Cu2Au3Zn2 (C2/m); DFT (r2SCAN); interband ε2 (3 eV) 6.7; interband ε2 (5 eV) 5.0